Calculated properties

crystal & space group & method & shear modulus [GPa] & Young's modulus [GPa] \\
\hline
CdAg$_2$GeS$_4$ & Pna2$_1$, No. 33 & r2SCAN & 16 & 43 \\
PdCu$_2$Te$_6$ & P2$_1$/c, No. 14 & r²SCAN+rVV10 & 12 & 30 \\
TaGe & P2$_1$3, No. 198 & r2SCAN & 99 & 253 \\
LiRh2Si2 & P4/mbm & r2SCAN & 76 & 200 \\